MgCu2Au (No. 59) was studied in r2SCAN, where its cell volume per atom equals 14.4 Å^3/atom.
Within r2SCAN+rVV10, ordered Rb0.5Na0.5AgBr2 (No. 23) is found to have a cell volume per atom of 30.3 Å^3/atom.